{"compound": "3C-silicon carbide", "space_group": "F-43m", "system": "manganese on the silicon site, uncharged, 3 unpaired e⁻", "method": "r2SCAN", "remark": "rough, as its electronic state depends on the k-points", "radial distance R of the 3 nearest C atoms from Mn [Å]": 1.95, "4th shortest Mn–C interatomic distance [Å]": 1.98}